According to r2SCAN+rVV10, Al4CRbScSe5Te [No. 8] has a cell volume per atom of 23.7 Å3/atom. According to DFT-r2SCAN, Ca5La2O8 [Immm] has an elastic shear modulus of 57 GPa and a Young modulus of 144 GPa. At the r2SCAN+rVV10 level, As2Ga3In2Sb3 [No. 44] shows a ρ_calc of 5.60 g/cm3, an energy above the convex hull of competing phases of 27 meV per atom and an energy of cohesion of 3.16 eV per atom. At the DFT-r2SCAN level, V4GaC3 [P63/mmc] shows an enthalpy of formation of -0.60 eV per atom.